Simulation summary

Calculations on Ag3Sb [P-6m2] (+1% biaxial strain in the (0001) plane) with PBEsol yield an elastic strain energy of 1.204 meV/atom and an average in-plane stress (tensile positive) of 1.083 GPa.

With PET-OMat-S (machine-learned potential), we obtain for copper manganese gallium selenide (Cu2MnGaSe4) [I-4] (+0.8% biaxial strain parallel to (001)) an elastic strain energy of 0.459 meV/atom and an average in-plane stress (tensile positive) of 0.409 GPa.

Calculations on Pd2TeSe3 [P2_1] (-1.5% biaxial strain parallel to (010)) with MACE-MPA-0 (machine-learned potential) yield an elastic strain energy of 2.433 meV/atom and an average in-plane stress (tensile positive) of -1.185 GPa.

With MACE-MPA-0+D3(BJ) (machine-learned potential), we obtain for W3MoSe8 [Imm2] (-0.8% biaxial strain in the (010) plane) an elastic strain energy of 1.823 meV/atom and an average in-plane stress (tensile positive) of -1.792 GPa.

Calculations on GaAlAsSb [Pmm2] (-1% biaxial strain parallel to (001)) with SevenNet-0+D3(BJ) (machine-learned potential) yield an elastic strain energy of 1.051 meV/atom and an average in-plane stress (tensile positive) of -0.666 GPa.

With PBE+D3(BJ), we obtain for HfSn3S2Se6 [P3m1] (+1.6% biaxial strain in the (0001) plane, other dimensions held) an elastic strain energy of 5.380 meV/atom and an average in-plane stress (tensile positive) of 2.137 GPa.

With PBEsol, we obtain for ilmenite CdSnO3 [R-3] (+2.4% axial strain in the [0001] direction) an elastic strain energy of 2.753 meV/atom and a uniaxial stress (tension positive) of 3.059 GPa.

Calculations on MgMnSeTe [Pm] (-1% axial strain in the [001] direction) with PET-OMat-S (machine-learned potential) yield an elastic strain energy of 0.547 meV/atom and a uniaxial stress (tension positive) of -0.762 GPa.

With PET-OMat-S (machine-learned potential), we obtain for Fe2O3 [R-3c] (-3% biaxial strain in the (0001) plane, other dimensions held) an elastic strain energy of 29.01 meV/atom and an average in-plane stress (tensile positive) of -15.51 GPa.

With PBE, we obtain for Mg5Se2Te3 [C2/m] (+3.38% shear deformation between [100] and [010]) an elastic strain energy of 2.862 meV/atom and a shear stress τ of 1.113 GPa.

Calculations on TaW [Cmmm] (-0.75% uniaxial strain along [001]) with MACE-MPA-0 (machine-learned potential) yield an elastic strain energy of 0.744 meV/atom and a uniaxial stress (tension positive) of -1.871 GPa.

With PET-MAD-S 1.6 (machine-learned potential), we obtain for BaCaNb2O6 [P4/mmm] (+0.75% uniaxial strain along [100]) an elastic strain energy of 0.671 meV/atom and a uniaxial stress (tension positive) of 2.181 GPa.

Calculations on scandium indium gallium oxide (ScIn2GaO6) [R3] (+1.2% biaxial strain parallel to (0001)) with MACE-MPA-0 (machine-learned potential) yield an elastic strain energy of 3.360 meV/atom and an average in-plane stress (tensile positive) of 3.670 GPa.

With PBE, we obtain for HfZrO4 [P-4m2] (+2% uniaxial strain along [100], other dimensions held) an elastic strain energy of 4.816 meV/atom and a uniaxial stress (tension positive) of 6.728 GPa.

Calculations on tantalum niobium nitride (Ta3NbN4) [C2] (+1.12% shear deformation between [010] and [100]) with SevenNet-0 (machine-learned potential) yield an elastic strain energy of 0.585 meV/atom and a shear stress τ of 1.508 GPa.

With MACE-MPA-0 (machine-learned potential), we obtain for GeSiO4 [Cmmm] (+1.5% axial strain in the [100] direction) an elastic strain energy of 2.689 meV/atom and a uniaxial stress (tension positive) of 6.391 GPa.

Calculations on the Pd-Ni-Cu-Sn compound PdNi6Cu2Sn3 [P-3m1] ((0001) in-plane biaxial strain of -4.5%, no out-of-plane cell relaxation) with PET-OMat-S (machine-learned potential) yield an elastic strain energy of 73.28 meV/atom and an average in-plane stress (tensile positive) of -21.74 GPa.

Calculations on GeSi2N4 [Cc] (-2% axial strain in the [001] direction) with PBEsol yield an elastic strain energy of 5.876 meV/atom and a uniaxial stress (tension positive) of -9.165 GPa.

With PBEsol, we obtain for SnSiSe4 [C2] (+1% biaxial strain parallel to (001)) an elastic strain energy of 0.798 meV/atom and an average in-plane stress (tensile positive) of 0.439 GPa.

With LAK, we obtain for In5N2As3 [C2] ((001) in-plane biaxial strain of -1.5%, no out-of-plane cell relaxation) an elastic strain energy of 6.772 meV/atom and an average in-plane stress (tensile positive) of -2.792 GPa.

Calculations on In4PAs2Sb [Cm] (-0.75% biaxial strain parallel to (001)) with PBEsol yield an elastic strain energy of 1.122 meV/atom and an average in-plane stress (tensile positive) of -0.676 GPa.

With PET-OMat-S (machine-learned potential), we obtain for o-HfO2 [Pca2_1] (+2.4% axial strain in the [100] direction) an elastic strain energy of 5.349 meV/atom and a uniaxial stress (tension positive) of 5.938 GPa.

With vdW-DF2, we obtain for In5Sb3As2 [I-4m2] ((001) in-plane biaxial strain of -2.25%, no out-of-plane cell relaxation) (remark: doubtful) an elastic strain energy of 8.264 meV/atom.

With PET-OMat-S (machine-learned potential), we obtain for enargite Cu3AsS4 ((001) in-plane biaxial strain of +1.5%, no out-of-plane cell relaxation) an elastic strain energy of 4.589 meV/atom and an average in-plane stress (tensile positive) of 2.544 GPa.

Calculations on wurtzite GaP [P6_3mc] (+2.4% axial strain along [11-20] at fixed cross-section) with vdW-DF-C09 yield an elastic strain energy of 5.443 meV/atom and a uniaxial stress (tension positive) of 3.412 GPa.

Calculations on D022 VNi3 [I4/mmm] (+0.5% uniaxial strain along [001]) with MEAM (force field) yield an elastic strain energy of 0.240 meV/atom and a uniaxial stress (tension positive) of 1.302 GPa.

Calculations on In4PAsSb2 [Cm] (+1% biaxial strain parallel to (001)) with MACE-MPA-0 (machine-learned potential) yield an elastic strain energy of 1.212 meV/atom and an average in-plane stress (tensile positive) of 0.606 GPa.

Calculations on Sn2GeSiO8 [Cmm2] (-3% axial strain in the [001] direction) with SevenNet-0 (machine-learned potential) yield an elastic strain energy of 10.71 meV/atom and a uniaxial stress (tension positive) of -10.95 GPa.

With PET-OMat-S+D3(BJ) (machine-learned potential), we obtain for gallium aluminum arsenide (Ga2Al5As7) [C2] (+3% biaxial strain parallel to (100)) an elastic strain energy of 14.82 meV/atom and an average in-plane stress (tensile positive) of 3.364 GPa.

With CHGNet 0.3.0 (machine-learned potential), we obtain for ZnSiN2 [R3m] (-3% biaxial strain parallel to (0001)) an elastic strain energy of 21.04 meV/atom and an average in-plane stress (tensile positive) of -10.89 GPa.

With PBE+D3(BJ), we obtain for Zn2SeS [P-4m2] (-1% biaxial strain parallel to (001)) an elastic strain energy of 1.299 meV/atom and an average in-plane stress (tensile positive) of -0.851 GPa.

Calculations on α-quartz SiO2 [P3121] (-3% biaxial strain in the (0001) plane, other dimensions held) with PET-OMat-S (machine-learned potential) yield an elastic strain energy of 7.645 meV/atom and an average in-plane stress (tensile positive) of -3.172 GPa.